DFT results

With r2SCAN, we obtain for Ac$_4$As$_2$NSb (space group I-42d) a B$_0$ of 57 GPa.
Calculations on HoInS2 (space group R-3m) with r²SCAN+rVV10 yield a B$_0$ of 50 GPa.
Calculations on LuBO$_3$ (lutetium borate) (space group Pnma) with r2SCAN yield a B$_0$ of 149 GPa.
Calculations on N$_2$NbTi (space group P6$_3$/mmc) with r2SCAN yield a B$_0$ of 306 GPa.
Calculations on La$_4$N$_{39}$Ti$_{26}$ (space group P-1) with r2SCAN yield a B$_0$ of 167 GPa.
Calculations on ordered PbSe$_{0.25}$S$_{0.75}$ (space group Pm-3m) with r²SCAN+rVV10 yield a B$_0$ of 59 GPa.
With r²SCAN+U, we obtain for Ni$_{15}$O$_{32}$Si$_8$V (space group Cm) a B$_0$ of 161 GPa.
Calculations on V2B2C (space group R-3m) with r2SCAN yield a B$_0$ of 264 GPa.